tetragonal AuOs₂Y₃ (P4/mmm, tetragonal)
functional: SG4
ΔHf: -0.31 eV per atom

monoclinic C₆Hf₅V (C2/m, monoclinic)
functional: PET-OMAD-S (machine-learned potential)
remark: without LO-TO splitting
top zone-centre optical mode: 708 1/cm

TiPd2 (I4/mmm), at 5 GPa
functional: AM05
mean atomic volume: 14.5 Å³ per atom

cubic TeTi₇ (Fm-3m, cubic)
functional: RPA@r2SCAN
ΔHf: -0.13 eV per atom

trigonal HgPb₅S₃Te₃ (P3m1, trigonal)
functional: PBEsol
remark: doubtful: the gap is so narrow that the bands may be inverted
conduction-band effective mass: 0.27 m_e

tetragonal NiPt₂W₃ (P4/mmm, tetragonal)
functional: r2SCAN
bulk elastic modulus: 308 GPa

LaInS2 (R-3m), +3% biaxial strain in the (0001) plane
functional: PBEsol
harmonic mean of the directional hole effective masses: 0.342 m_e
strain energy Es: 9.627 meV per atom
average in-plane stress (σxx + σyy)/2 (tensile > 0): 1.919 GPa

SrPdBi2O6 (R3)
functional: vdW-DF2
remark: doubtful: the cell is unstable against strain in DFT
C44: 36.71 GPa
Poisson's ratio from the Hill-averaged bulk and shear moduli: 0.410
longitudinal sound velocity vl (polycrystalline): 3.968 km s⁻¹
aggregate shear-wave velocity VS: 1.547 km s⁻¹
elastic-constant Debye temperature TD: 205.7 K

orthorhombic Co₆TaW (Pmm2, orthorhombic), +2% biaxial strain in the (001) plane
functional: HSE06
remark: doubtful: the cells may be in different spin or electronic states, so their differences needn't come from the stated change
net magnetization: 1.09 μB/atom

trigonal BeMgMn₄Se₆ (P3m1, trigonal)
functional: r2SCAN
maximum local spin moment: 4.482 Bohr magnetons

rhombohedral Hf₆NO (R-3, rhombohedral), at 3 GPa
functional: PBEsol
mean atomic volume: 16.6 Å³ per atom

triclinic C₁₀H₁₂Br₂CuN₄O₂ (P-1, triclinic), at 1 GPa
functional: rVV10
remark: without LO-TO splitting
top zone-centre optical mode: 3138 1/cm

rhombohedral CH₆F₆N₃As (R-3m, rhombohedral), at 1.5 GPa
functional: HSE06+D3(BJ)
mean atomic volume: 9.1 Å³ per atom

rhombohedral GaLi₂RhSc₄ (R-3m, rhombohedral)
functional: PBEsol
DOS near EF (about ±0.2 eV): 0.758 states/eV per atom

Hf3Pb (Pm-3n)
functional: PET-OMat-S (machine-learned potential)
G_VRH: 19.35 GPa
Young's modulus (Voigt–Reuss–Hill average): 54.40 GPa
C11: 170.3 GPa
C12: 59.48 GPa
C44: 7.78 GPa
Poisson's ratio from the Hill-averaged bulk and shear moduli: 0.406

tetragonal Cu₂MnNi₅ (I4/mmm, tetragonal), at 8 GPa
functional: PBEsol+DMFT
maximum dynamically screened moment of a d shell in the paramagnetic state: 3.145 Bohr magnetons
max. instantaneous d moment: 3.393 Bohr magnetons

rhombohedral AlLaO₆P₂ (R-3m, rhombohedral), at 15 GPa
functional: HSE06
calculated Eg^dir: 4.423 eV

SrCu4Sn2 (I4/mcm)
functional: LDA
DOS near EF (about ±0.4 eV): 0.295 states/eV per atom

trigonal C₅MoSi₃Ta (P3m1, trigonal)
functional: HSE06
remark: doubtful: it includes the strain energy of another functional's geometry
ΔHf: 0.03 eV per atom

hexagonal GaSc₆Si (P-6m2, hexagonal)
functional: PET-OMAD-S (machine-learned potential)
bulk elastic modulus: 68 GPa

tetragonal O₄SbV (I4₁/a, tetragonal)
functional: HSE06
strong-absorption onset (α = 10 μm⁻¹): 2.187 eV
R(589 nm): 34.45 %
refractive index at a wavelength of 589 nm: 3.837
extinction coefficient at 589 nm: 0.130
refractive index at a wavelength of 193 nm: 2.644
extinction coefficient at 193 nm: 1.370

Cr6WSi (Pm-3)
functional: HSEsol
calculated electronic band gap: 0.00 eV

rhombohedral AuPb₂Pt (R-3m, rhombohedral)
functional: HSE06
remark: doubtful: it includes the strain energy of another functional's geometry
ΔHf: -0.07 eV per atom

monoclinic AuNb₅ (C2/m, monoclinic)
functional: r2SCAN
cell parameter a: 10.22 angstrom
cell parameter along the b axis: 3.464 angstrom
cell length c: 6.395 angstrom
density ρ: 10.21 g cm⁻³
average distance from each atom to its closest neighbor: 2.837 angstrom
β angle of the conventional unit cell: 108.2 degrees

rhombohedral ordered In₀.₈Al₀.₂As₀.₂Sb₀.₈ (R3m, rhombohedral)
functional: PBEsol
ΔHf: -0.08 eV per atom

orthorhombic strontium chromate(VI) (SrCrO₄) (Pnma, orthorhombic)
functional: WC
remark: doubtful: it includes the strain energy of another functional's geometry
ΔHf: -2.39 eV per atom
lab value: SrCrO4 (monoclinic, P21/c): formation enthalpy = -1435 kJ/mol

Pb2HgS2Cl2 (C2/m), +3% biaxial strain in the (001) plane
functional: PBEsol
remark: doubtful: it relaxed to a cell whose proportions differ from the given one's by over 8%
mean atomic volume: 29.5 Å³ per atom

Sc2InGaN4 (Imm2)
functional: PBEsol
ΔHf: -0.97 eV per atom

rhombohedral indium mononitride (InN) (R3m, rhombohedral)
functional: r2SCAN
cell parameter a: 3.543 angstrom
cell length c: 43.20 angstrom
density ρ: 6.833 g cm⁻³
average distance from each atom to its closest neighbor: 2.166 angstrom
minimum In–neighbor distance d_min: 2.165 angstrom
lab value: InN (wurtzite, P63mc): density = 6.813 g/cm³ (300 K, X-ray density)

tetragonal CGe₂Y₄ (I4/mmm, tetragonal)
functional: PBEsol
mean atomic volume: 23.1 Å³ per atom

Hg4Se3Te (R3m)
functional: r2SCAN+rVV10
calculated electronic band gap: 0.00 eV

monoclinic CoFeNi₁₀Pd₄ (C2/m, monoclinic), +0.5% uniaxial strain along [010]
functional: PET-OMat-S (machine-learned potential)
strain energy Es: 0.176 meV per atom
uniaxial normal stress (compression negative): 0.930 GPa